Crystal  System  Theory  Remark  Core-level C 1s binding energy (from the vacuum level of the adsorbate-free surface, calibrated to one measured line) [eV]
α-cristobalite SiO2(101) with 4.9 single silanols per nm²  C atom (in C3H7Cl2HfO; bonded to H, O and 2 C) of the adsorbed product of the step O-HfCl3* + iPrOH → O-HfCl2(OiPr)* + HCl (earlier: HfCl4 binds at O-H and loses Cl as HCl), coverage 0.61 per nm²  PBEsol ΔSCF on r²SCAN+rVV10 geometries  its lab check passed, but had no case like this; the product may have lower forms  291.98